Calculated properties

## Sn2PtS3Se3 (space group Cm)
r²SCAN+rVV10 results
lattice parameter along the a axis: 19.11 angstrom
b-axis lattice constant: 3.703 angstrom
c: 5.901 angstrom
ρ_calc: 6.088 g/cm^3
nearest-neighbor distance averaged over all atoms: 2.519 angstrom
β (conventional cell): 90.04 deg

## LiAgTa2Te6 (space group C2/m)
PBEsol results
lattice parameter along the a axis: 15.27 angstrom
b-axis lattice constant: 3.658 angstrom
c: 8.840 angstrom
ρ_calc: 8.359 g/cm^3
nearest-neighbor distance averaged over all atoms: 2.777 angstrom
β (conventional cell): 90.85 deg

## ZrTiMoSi6 (space group P2)
PBE results
density of states within about 0.4 eV of the Fermi energy: 0.295 states/eV per atom

## titanium orthosilicate (space group I-4m2), neutral Si antisite on the Ti site (Si_Ti), under -1.5% of biaxial strain in the (001) plane (on the ordered crystal's own axes), 24-atom cell
PBE+U results
computed width of the largest electronic gap close to E_F: 3.894 eV
computed occupied-unoccupied gap: 3.894 eV

## orthorhombic yttrium nickelate perovskite, neutral O vacancy defect (Vac_O) (4-fold site), 40-atom cell
PBE results
maximum local spin moment: 1.002 μB

## Pb4S2SeTe (space group P-1), neutral Se vacancy defect (Vac_Se), 32-atom cell
PBEsol results
average outward displacement of the defect's nearest neighbors: -0.055 angstrom
largest displacement of a host atom: 0.133 angstrom

## KNi2Se2 (space group I4/mmm), (100) surface, 3.9 Å film
r2SCAN results
work function Φ: 4.47 eV

## Fe3Co (space group Cmmm)
PBE results
density of states within about 0.2 eV of the Fermi energy: 0.713 states/eV per atom
average band velocity magnitude at E_F: 3.610 10⁵ m/s
spin polarisation of the electronic states near the Fermi level: -16.86 %
maximum local spin moment: 2.518 μB

## ZnScAlO4 (space group Imma)
r²SCAN+rVV10 results
atomic volume: 10.6 Å3/atom

## Al2PAs (space group P-4m2), neutral As vacancy, 32-atom cell, from the pure elements
LDA results
remark: doubtful: it includes the strain energy of another functional's geometry
ΔE_f: 4.32 eV

## ordered PbS0.5Se0.5 (space group P4/mmm), neutral Se antisite on the Pb site (Se_Pb) (next to 2 S and 4 Se), 32-atom cell, from the pure elements
MACE-MPA-0 (machine-learned potential) results
ΔE_f: 2.19 eV

## InGaS3 (space group R32), neutral interstitial Li (Li_i), 30-atom cell, from the pure elements
PBE results
ΔE_f: -1.15 eV